{"compound": "HfZrS6", "space_group": "Pm", "method": "DFT-r2SCAN", "remark": "doubtful: it includes the strain energy of another functional's geometry", "energy relative to the composition-weighted average of HfS3 and ZrS3 in their P21/m forms [meV/atom]": 1.493}